When LiLaNiSn (F-43m) is calculated with r2SCAN, the occupation n_5d per La atom is 2.7, the DOS-weighted average of E − E_VBM over occupied La 5d states is -1.72 eV, the occupation n_4f per La atom is 0.2, the DOS-weighted average of E − E_VBM over occupied La 4f states is -1.19 eV, the occupation n_3d per Ni atom is 8.9 and the DOS-weighted average of E − E_VBM over occupied Ni 3d states is -1.18 eV.